- P63mc phase of ZnO incorporating 1.2×10²¹ Mo atoms per cm³ in place of 2.78% of its Zn atoms, ordered neutral dopants, r2SCAN lattice parameters of the pristine host, site symmetry 3m, spin-orbit coupling neglected: HSE06 on r²SCAN geometries (remark: not checked against measurements) rigid-band EF − E_CBM of the pure host at equal electron concentration 1.663 eV, g(EF) of the undoped host in the rigid-band model at equal electron concentration 2.9e+21 per eV per cm³
- InGaZnO₄ (space group R3m) doped with 3.1×10²¹ cm⁻³ Hf on 25% of the Zn sites, crystal with separate Ga and Zn layers, neutral dopants in a periodic supercell, undoped r2SCAN lattice parameters, without SOC: r²SCAN (remark: not checked against measurements) rigid-band EF − E_CBM of the pure host at equal electron concentration 2.683 eV, g(EF) of the undoped host in the rigid-band model at equal electron concentration 5.6e+21 per eV per cm³
- Ge (Fd-3m) doped with 1.85 at.% substitutional Sb (8.1×10²⁰ cm⁻³), neutral dopants in a periodic supercell, undoped r2SCAN lattice parameters, without SOC, CBM taken at L: LAK on r²SCAN geometries (remark: not checked against measurements) rigid-band EF − E_CBM of the pure host at equal electron concentration 0.399 eV, g(EF) of the undoped host in the rigid-band model at equal electron concentration 5.4e+21 per eV per cm³
- β-phase Ga₂O₃ (C2/m) at a doping level of 1.6×10²¹ cm⁻³ (Br substituting for 2.78% of the O atoms), periodic array of neutral dopants, site beside 3 Ga (1 of them tetrahedral), at the undoped r2SCAN lattice, no spin-orbit coupling: TASK on r²SCAN geometries (remark: not checked against measurements; forms that distort the whole host were lower) electron Fermi energy referenced to the conduction band edge 1.278 eV
- Ge (Fd-3m) doped with 1.56 at.% substitutional Sb (6.8×10²⁰ cm⁻³), neutral dopants in a periodic supercell, undoped r2SCAN lattice parameters, without SOC, CBM taken at L: TASK on r²SCAN geometries (remark: not checked against measurements; the sampled k-points may miss some valleys) electron Fermi energy referenced to the conduction band edge 0.417 eV
- InGaZnO₄ (space group R3m) doped with 3.1×10²¹ cm⁻³ Nb on 25% of the Ga sites, crystalline, Ga and Zn in distinct layers, ordered neutral dopants, lattice constants fixed at pristine r2SCAN values, dopant site symmetry m, SOC neglected: LAK on r²SCAN geometries (remark: not checked against measurements; another form is close in energy, and other methods may prefer it; dopant states pin the Fermi level, so the carrier count is an estimate) rigid-band EF − E_CBM of the pure host at equal electron concentration 1.667 eV, g(EF) of the undoped host in the rigid-band model at equal electron concentration 2.6e+21 per eV per cm³
- P-doped 4H-SiC (P6₃mc, 1.3×10²¹ cm⁻³, 2.78% of C sites substituted), neutral impurity under periodic boundary conditions, hexagonal-layer site surrounded by 4 Si, site-symmetry group 3m, cell held at the undoped r2SCAN lattice, without spin-orbit coupling: TASK on r²SCAN geometries (remark: not checked against measurements; another form is close in energy, and other methods may prefer it) rigid-band EF − E_CBM of the pure host at equal electron concentration 0.431 eV, g(EF) of the undoped host in the rigid-band model at equal electron concentration 7.2e+21 per eV per cm³
- P63mc phase of ZnO incorporating 2.6×10²¹ Sc atoms per cm³ in place of 6.25% of its Zn atoms, neutral dopants arranged periodically, fixed undoped r2SCAN cell, without spin-orbit interaction: LAK on r²SCAN geometries (remark: not checked against measurements) Fermi level position above the CBM (pristine host, same electron density, compensating jellium) 1.746 eV
- P-substituted 3C-SiC (F-43m) at a doping level of 1.8×10²¹ atoms/cm³ (3.7% of C lattice positions), neutral dopants arranged periodically, fixed undoped r2SCAN cell, without spin-orbit interaction: r²SCAN (remark: not checked against measurements) Fermi level position above the CBM (pristine host, same electron density, compensating jellium) 0.712 eV
- P63mc phase of GaN incorporating 2.7×10²¹ Si atoms per cm³ in place of 6.25% of its Ga atoms, neutral dopants arranged periodically, fixed undoped r2SCAN cell, without spin-orbit interaction: TASK on r²SCAN geometries (remark: not checked against measurements; the Fermi level is uncertain) electron Fermi energy referenced to the conduction band edge 1.847 eV
- InGaZnO4 (R3m) with F on 2.78% of the O sites (1.4×10²¹ cm⁻³), crystal with Ga and Zn in separate layers, periodic array of neutral dopants, site beside 1 Ga and 3 Zn, at the undoped r2SCAN lattice, site symmetry m, no spin-orbit coupling: TASK on r²SCAN geometries (remark: not checked against measurements; another form is close in energy, and other methods may prefer it) rigid-band EF − E_CBM of the pure host at equal electron concentration 1.249 eV, g(EF) of the undoped host in the rigid-band model at equal electron concentration 2.1e+21 per eV per cm³
- Te-substituted 3C-SiC (F-43m) at a doping level of 1.5×10²¹ atoms/cm³ (3.12% of Si lattice positions), ordered neutral dopants, r2SCAN lattice parameters of the pristine host, site symmetry -43m, spin-orbit coupling neglected: HSE06 on r²SCAN geometries (remark: not checked against measurements; another form is close in energy, and other methods may prefer it) Fermi level position above the CBM (pristine host, same electron density, compensating jellium) 1.010 eV
- As-substituted 3C-SiC (F-43m) at a doping level of 1.5×10²¹ atoms/cm³ (3.12% of C lattice positions), neutral dopants arranged periodically, fixed undoped r2SCAN cell, without spin-orbit interaction: TASK on r²SCAN geometries (remark: not checked against measurements) rigid-band EF − E_CBM of the pure host at equal electron concentration 0.688 eV, g(EF) of the undoped host in the rigid-band model at equal electron concentration 3.7e+21 per eV per cm³
- P63mc phase of ZnO incorporating 1.2×10²¹ Br atoms per cm³ in place of 2.78% of its O atoms, neutral dopants arranged periodically, fixed undoped r2SCAN cell, without spin-orbit interaction: r²SCAN (remark: not checked against measurements) rigid-band EF − E_CBM of the pure host at equal electron concentration 1.216 eV, g(EF) of the undoped host in the rigid-band model at equal electron concentration 2e+21 per eV per cm³
- β-Ga2O3 (C2/m) with Ge on 4.17% of the Ga sites (1.6×10²¹ cm⁻³), periodic array of neutral dopants, site beside 4 O, at the undoped r2SCAN lattice, site symmetry m, no spin-orbit coupling: r²SCAN (remark: not checked against measurements; another form is close in energy, and other methods may prefer it) electron Fermi energy referenced to the conduction band edge 1.338 eV
- SnO2 (P42/mnm) with F on 1.04% of the O sites (5.7×10²⁰ cm⁻³), periodic array of neutral dopants, at the undoped r2SCAN lattice, no spin-orbit coupling: TASK on r²SCAN geometries (remark: not checked against measurements) electron Fermi energy referenced to the conduction band edge 0.821 eV
- heavily doped SiGe (F-43m) with 1.56% substitution of Ge by P ([P] = 3.7×10²⁰ cm⁻³), neutral dopants arranged periodically in an ordered alloy, fixed undoped r2SCAN cell, without spin-orbit interaction: TASK on r²SCAN geometries (remark: not checked against measurements) rigid-band EF − E_CBM of the pure host at equal electron concentration 0.148 eV, g(EF) of the undoped host in the rigid-band model at equal electron concentration 3.6e+21 per eV per cm³
- InGaZnO4 (R3m) with Si on 11.1% of the Zn sites (1.4×10²¹ cm⁻³), crystal with Ga and Zn in separate layers, periodic array of neutral dopants, at the undoped r2SCAN lattice, no spin-orbit coupling: LAK on r²SCAN geometries (remark: not checked against measurements) Fermi level position above the CBM (pristine host, same electron density, compensating jellium) 1.855 eV
- P63mc phase of ZnO incorporating 1.2×10²¹ In atoms per cm³ in place of 2.78% of its Zn atoms, neutral dopants arranged periodically, fixed undoped r2SCAN cell, without spin-orbit interaction: r²SCAN (remark: not checked against measurements) electron Fermi energy referenced to the conduction band edge 1.191 eV
- SnO₂:H (P42/mnm, 1.56% of O sites, [H] = 8.6×10²⁰ cm⁻³), neutral dopants arranged periodically, fixed undoped r2SCAN cell, without spin-orbit interaction: HSE06 on r²SCAN geometries (remark: not checked against measurements) Fermi level position above the CBM (pristine host, same electron density, compensating jellium) 1.159 eV
- InP (F-43m) with Si on 3.7% of the In sites (7.3×10²⁰ cm⁻³), periodic array of neutral dopants, at the undoped r2SCAN+rVV10 lattice, no spin-orbit coupling: HSE06 on r²SCAN geometries (remark: not checked against measurements; the sampled k-points may miss some valleys) Fermi level position above the CBM (pristine host, same electron density, compensating jellium) 1.020 eV
- heavily doped InP (F-43m) with 3.12% substitution of P by Se ([Se] = 6.1×10²⁰ cm⁻³), without spin-orbit coupling, r2SCAN+rVV10 cell size and shape kept as before doping, periodically spaced neutral dopants: HSE06 on r²SCAN geometries (remark: not checked against measurements; the sampled k-points may miss some valleys) Fermi level position above the CBM (pristine host, same electron density, compensating jellium) 0.990 eV
- P-doped 4H-SiC (P6₃mc, 3.0×10²¹ cm⁻³, 6.25% of Si sites substituted), neutral dopant in a periodic supercell, quasi-cubic site with 4 C neighbors, undoped r2SCAN lattice parameters, 3m site symmetry, without SOC: HSE06 on r²SCAN geometries (remark: not checked against measurements; another form is close in energy, and other methods may prefer it) Fermi level position above the CBM (pristine host, same electron density, compensating jellium) 0.561 eV
- In₂O₃ in the Ia-3 structure with 3.12% substitution of In by W (9.5×10²⁰ cm⁻³), periodically repeated neutral dopants, site with 6 O neighbors and point symmetry 2, r2SCAN lattice constants of the pristine host, no SOC: LAK on r²SCAN geometries (remark: not checked against measurements; another form is close in energy, and other methods may prefer it) rigid-band EF − E_CBM of the pure host at equal electron concentration 1.172 eV, g(EF) of the undoped host in the rigid-band model at equal electron concentration 1.6e+21 per eV per cm³
- Bi-substituted Si₃Ge (P-4m2, 6.25% of Ge atoms replaced, dopant density 7.5×10²⁰ cm⁻³), neutral dopants arranged periodically in an ordered alloy, fixed undoped r2SCAN cell, without spin-orbit interaction: HSE06 on r²SCAN geometries (remark: not checked against measurements; the sampled k-points may miss some valleys) electron Fermi energy referenced to the conduction band edge 0.544 eV
- As-substituted Si₃Ge (P-4m2, 2.08% of Ge atoms replaced, dopant density 2.5×10²⁰ cm⁻³), neutral dopants arranged periodically in an ordered alloy, fixed undoped r2SCAN cell, without spin-orbit interaction: TASK on r²SCAN geometries (remark: not checked against measurements; the sampled k-points may miss some valleys) Fermi level position above the CBM (pristine host, same electron density, compensating jellium) 0.299 eV
- ZnO (P63mc) with Ge on 2.78% of the Zn sites (1.2×10²¹ cm⁻³), periodic array of neutral dopants, at the undoped r2SCAN lattice, no spin-orbit coupling: LAK on r²SCAN geometries (remark: not checked against measurements) Fermi level position above the CBM (pristine host, same electron density, compensating jellium) 1.653 eV
- P63mc phase of ZnO incorporating 1.2×10²¹ F atoms per cm³ in place of 2.78% of its O atoms, neutral dopants arranged periodically, fixed undoped r2SCAN cell, without spin-orbit interaction: HSE06 on r²SCAN geometries (remark: not checked against measurements) rigid-band EF − E_CBM of the pure host at equal electron concentration 1.175 eV, g(EF) of the undoped host in the rigid-band model at equal electron concentration 1.9e+21 per eV per cm³
- heavily doped InAs (F-43m) with 1.56% substitution of As by Te ([Te] = 2.8×10²⁰ cm⁻³), without spin-orbit coupling, r2SCAN+rVV10 cell size and shape kept as before doping, periodically spaced neutral dopants: LAK on r²SCAN geometries (remark: not checked against measurements; the sampled k-points may miss some valleys) Fermi level position above the CBM (pristine host, same electron density, compensating jellium) 1.072 eV
- InP (F-43m) with 6.25% of the P atoms replaced by Se (1.2×10²¹ cm⁻³), without spin-orbit coupling, r2SCAN+rVV10 cell size and shape kept as before doping, periodically spaced neutral dopants: r²SCAN (remark: not checked against measurements) rigid-band EF − E_CBM of the pure host at equal electron concentration 1.031 eV, g(EF) of the undoped host in the rigid-band model at equal electron concentration 7.6e+21 per eV per cm³
- InGaZnO₄ (space group R3m) doped with 3.1×10²¹ cm⁻³ Al on 25% of the Zn sites, crystal with separate Ga and Zn layers, neutral dopants in a periodic supercell, undoped r2SCAN lattice parameters, without SOC: LAK on r²SCAN geometries (remark: not checked against measurements) Fermi level position above the CBM (pristine host, same electron density, compensating jellium) 1.961 eV
- Te-substituted GaN (P63mc, N-site dopant fraction 2.08%, dopant density 9.2×10²⁰ cm⁻³), neutral dopants arranged periodically, fixed undoped r2SCAN cell, without spin-orbit interaction: TASK on r²SCAN geometries (remark: not checked against measurements) electron Fermi energy referenced to the conduction band edge 1.115 eV